A Ge-for-Al substitution (GeAl) in Sr4Al6O12S [#217] (1 in 12) was studied in HSE06, where its theoretical largest energy gap near the Fermi level equals 4.007 eV and its theoretical energy gap between occupied and unoccupied states equals 0.000 eV.

Within HSE06, Sn substituting for In (next to 4 Ca, 2 Ga and 6 In) in Ca2In5Ga [I4/mmm] (1 in 20) is found to have a density of states N(E) averaged over approximately EF ± 0.4 eV of 0.428 states/eV per atom.